{"formula": "rock-salt aluminum nitride", "xc": "HSE06", "calculated VBM–CBM gap [eV]": 6.0, "measured": "AlN (wurtzite, P63mc): band gap 6.28 eV (300 K)"}
{"formula": "TaNbC2", "sg": "C2/m", "xc": "PBEsol", "formation energy [eV/atom]": -0.7}
{"formula": "dhcp Al", "sg": "P63/mmc", "case": "(0001) surface, 4.7 Å film", "xc": "PBEsol+D3(BJ)", "specific surface energy [J/m²]": 1.3, "measured": "Al (Fm-3m): mean surface energy 1.1 J/m² (300 K, approximate)"}
{"formula": "(110) alpha-molybdenum monoboride surface", "case": "6.6 Å thick layer", "xc": "r2SCAN", "workfunction [eV]": 4.6}
{"formula": "cubic ReSTe", "sg": "F-43m, #216", "xc": "PBE", "remark": "doubtful: the gap is so narrow that the bands may be crossed or inverted", "calculated VBM–CBM gap [eV]": 0.1}
{"formula": "monoclinic Zn3Cd2MgO6", "sg": "Cm, #8", "case": "In at the Cd position (In_Cd) (site 2 of 2), sublattice concentration 1/6", "xc": "revPBE+D3(BJ)", "remark": "doubtful: it includes the strain energy of another functional's geometry", "substitution energy E_sub [eV]": -0.8}
{"formula": "CuAu-ordered Al0.5Ga0.5N", "xc": "PBEsol+D3", "V/N [A^3/atom]": 11}
{"formula": "Fe2TeO6", "sg": "P42/mnm", "case": "Nb substituting for Te, 1 in 4", "xc": "PBE", "remark": "not the ground state", "near-Fermi-level density of states (DOS, window half-width ≈ 0.4 eV) [states/eV per atom]": 0.487, "spin polarization around the Fermi energy [%]": -57.62, "M_tot per cell [Bohr magnetons]": 25.01, "largest local magnetic moment (spin contribution) [Bohr magnetons]": 3.531}
{"formula": "monoclinic ordered InTe0.25Se0.5S0.25", "sg": "Pm, #6", "xc": "PET-OMat-S+D3(BJ) (machine-learned potential)", "formation energy [eV/atom]": -0.5}
{"formula": "rhombohedral ZnMg6S7", "sg": "R-3m, #166", "case": "neutral S-on-Mg antisite (S_Mg) (site 3 of 3), 42 atoms per supercell", "xc": "LDA", "calculated widest DOS gap near the Fermi level EF [eV]": 0.369, "calculated gap between the highest occupied and lowest unoccupied levels [eV]": 0.072}
{"formula": "perovskite BaZrS3", "sg": "Pnma", "xc": "r2SCAN", "formation energy [eV/atom]": -2.1}
{"formula": "trigonal Bi6TeSe5", "sg": "P3m1, #156", "xc": "PBE0", "calculated widest DOS gap near the Fermi level EF [eV]": 0.618, "calculated gap between the highest occupied and lowest unoccupied levels [eV]": 0.618}
{"formula": "(110) orthorhombic Ni2CoFe3 surface", "sg": "Pmmm, #47", "case": "6.2 Å thick layer", "xc": "PBE", "nearest-neighbor distance averaged over all atoms [Å]": 2.486, "slab thickness d between the centres of the outermost atoms [Å]": 4.069, "minimum interatomic distance [Å]": 2.479}
{"formula": "tungsten", "case": "(110) film, ≈9 Å thick, W → Ta substitution at the outermost W sites", "xc": "r2SCAN", "near-Fermi-level density of states (DOS, window half-width ≈ 0.2 eV) [states/eV per atom]": 0.568}
{"formula": "monoclinic ordered Sn0.5Ge2Si0.5N4", "sg": "C2/m, #12", "case": "neutral Si-on-Ge antisite (Si_Ge) (4-fold site), 28 atoms per supercell", "xc": "PBE", "average outward movement of the atoms coordinating the defect site [Å]": -0.078, "maximum host-atom displacement Δr_max [Å]": 0.089}
{"formula": "monoclinic Ti6C5N", "sg": "C2/m, #12", "xc": "LDA", "formation energy [eV/atom]": -1.2}
{"formula": "cubic SrF2", "sg": "Fm-3m", "case": "neutral F interstitial, 24-atom cell", "xc": "PBEsol", "maximum host-atom displacement Δr_max [Å]": 0.076}
{"formula": "(11-20) WC-type molybdenum mononitride surface", "sg": "P-6m2, #187", "case": "5.7 Å thick layer", "xc": "PET-OMat-S (machine-learned potential)", "specific surface energy [J/m²]": 1.7}
{"formula": "orthorhombic sodium chromate", "sg": "Cmcm, #63", "case": "Cd at the Na position (Cd_Na) (4-fold site), sublattice concentration 1/12", "xc": "r²SCAN+rVV10", "M_tot per cell [Bohr magnetons]": 1, "largest local magnetic moment (spin contribution) [Bohr magnetons]": 0.548}
{"formula": "(11-20) rhombohedral InYTeSe surface", "sg": "R3m, #160", "case": "4.2 Å thick layer", "xc": "AM05", "ionization potential (IP) [eV]": 4.8}
{"formula": "ZnGeO2", "sg": "Pm", "xc": "PBEsol", "GH [GPa]": 17.86, "Young's modulus E in the Hill approximation [GPa]": 44.88, "maximum phonon frequency at Γ (simulation cell) [cm⁻¹]": 611.5, "Poisson's ratio (Voigt–Reuss–Hill average)": 0.256, "aggregate compressional wave velocity VP [km s⁻¹]": 3.310, "S-wave velocity of the polycrystalline material [km s⁻¹]": 1.895}
{"formula": "(010) orthorhombic CoVSi surface", "sg": "Pnma, #62", "case": "7.1 Å thick layer", "xc": "PBE", "near-Fermi-level density of states (DOS, window half-width ≈ 0.2 eV) [states/eV per atom]": 1.333}
{"formula": "(110) tetragonal Ru2TaTi surface", "sg": "P4/mmm, #123", "case": "8.7 Å thick layer", "xc": "PBEsol", "specific surface energy [J/m²]": 2.5}
{"formula": "orthorhombic CaGe", "sg": "Cmcm, #63", "xc": "LDA", "near-Fermi-level density of states (DOS, window half-width ≈ 0.2 eV) [states/eV per atom]": 0.437}